NaGeSbO5 [No. 15] was studied in r2SCAN+rVV10, where its E_f equals -1.9 eV per atom.
Within r²SCAN, RbLiCdO2 [No. 12] is found to have a bulk modulus B of 52 GPa.